Crystal & Space group & Functional & Remark & ΔH_mix relative to VMnCo6 (P-6m2) and MoMnCo6 (P-6m2) [meV/atom] \\
\hline
Co12Mn2MoV & Imm2, #44 & GGA-PBEsol & doubtful: the cells may be in different spin or electronic states, so their differences needn't come from the stated change & -2.094 \\